Simulation summary

r²SCAN+U run on nickel iron oxide (Ni₃FeO₄) [Cmmm, orthorhombic] finished: theoretical direct band gap = 1.58 eV
HSE06 hybrid DFT run on thallium tantalum chloride (TlTaCl₆) [F4̄3m, cubic] finished: theoretical direct band gap = 3.73 eV
r2SCAN meta-GGA run on calcium iron oxide (Ca₂Fe₃O₈) [C2, monoclinic] finished: theoretical direct band gap = 0.35 eV
r²SCAN+U run on rubidium manganese fluoride (RbMnF₄) [Pbam, orthorhombic] finished: theoretical direct band gap = 2.01 eV
HSE06 hybrid DFT run on SbI3Cl8 [P-1] finished: theoretical direct band gap = 2.21 eV
HSE06 hybrid DFT run on Rb3ZnP2H [Cm] finished: theoretical direct band gap = 2.06 eV
HSE06 hybrid DFT run on lutetium actinium oxide (LuAcO₃) [Imma, orthorhombic] finished: theoretical direct band gap = 5.06 eV, mass per unit volume = 9.72 g cm⁻³, decomposition energy (negative if stable) = 21 meV/atom
HSE06 hybrid DFT run on cesium strontium rhenium oxide (CsSr₂ReO₆) [Pc, monoclinic] finished: theoretical direct band gap = 3.47 eV